{"compound": "Cd4HgS5 (cadmium mercury sulfide)", "space_group": "P3m1", "method": "HSE06@PBE", "calculated Eg (direct) [eV]": 1.468}
{"compound": "ScInSe3 (scandium indium selenide)", "space_group": "I-4m2", "system": "+3% (001) biaxial strain, out-of-plane dimension fixed", "method": "GGA-PBEsol", "E_strained − E_unstrained [meV atom⁻¹]": 16.45, "average in-plane stress (tensile positive) [GPa]": 3.304}
{"compound": "NaBiTi2O6", "space_group": "R3", "system": "at 4 GPa", "method": "GLLB-SC", "CBM effective mass [m_0]": 1.37}
{"compound": "ZrTiSn2Se8 (zirconium titanium tin selenide)", "system": "two-dimensional crystal", "method": "GGA-PBEsol", "electron affinity (EA) [eV]": 5.46}